MgCdZn5O7 (R3m) (at 7.5 GPa) was studied in r2SCAN meta-GGA, where its calculated VBM–CBM gap equals 0.8 eV. Within HSE06 hybrid DFT, ordered TaGa0.75Al0.25 (Pmm2) is found to have a calculated VBM–CBM gap of 0.0 eV. Au4Ge (I4/m) (lattice fixed to that of Au4Sn) was studied in HSE06 hybrid DFT, where its calculated VBM–CBM gap equals 0.0 eV. Within HSE06 hybrid DFT, Gd3S2F4 (I4/mmm) (under uniaxial strain of -1.5% in the [001] direction) is found to have a calculated VBM–CBM gap of 0.0 eV. SnO (Cmce) (at 6 GPa) was studied in DFT-LDA, where its calculated VBM–CBM gap equals 0.9 eV. As measured, SnO (P4/nmm) at ambient pressure has a band gap of 0.7 eV (indirect, optical absorption). Within vdW-DF2, YPd5Al4 (P4/mmm) is found to have a calculated VBM–CBM gap of 0.0 eV. Within DD-RSH-CAM, Rb4TeSSe4 (Cm) is found to have a calculated VBM–CBM gap of 2.3 eV. Within B3PW91, Co4As4Te3Se (R3) is found to have a calculated VBM–CBM gap of 1.4 eV. Cr3Cu (Cmmm) was studied in HSE06 hybrid DFT, where its calculated VBM–CBM gap equals 0.0 eV. AgBC4N4 (P-43m) (under uniaxial strain of -1.6% in the [001] direction) was studied in HSE06 hybrid DFT, where its calculated VBM–CBM gap equals 6.0 eV. Within DFT (PBEsol), RuNiCu (Imm2) (uniaxially strained by +2.4% along [010], zero transverse strain) is found to have a calculated VBM–CBM gap of 0.0 eV. Within GW (G0W0 from HSE06), Ag3AuZn2O8 (P-1) (lattice fixed to that of Ag3AuCd2O8) is found to have a calculated VBM–CBM gap of 2.5 eV. Within r2SCAN+rVV10, ordered SnS0.5Se1.5 (P3m1) is found to have a calculated VBM–CBM gap of 0.0 eV. Within HISS, Ca4Ir2Rh2AlGa (C2) is found to have a calculated VBM–CBM gap of 0.0 eV. Heusler YPd2Bi was studied in DFT (PBEsol), where its calculated VBM–CBM gap equals 0.0 eV. Within ωB97X, Mg2CdZnS4 (Cm) (at 6 GPa) is found to have a calculated VBM–CBM gap of 8.3 eV.